Calculated properties

| crystal | symmetry | system | method | formation energy [eV] |
|---|---|---|---|---|
| Ge₄Si₇C | #146 | Va_Si⁰ (site 3 of 5), relative to the pure elements, supercell of 24 atoms | r²SCAN | 2.42 |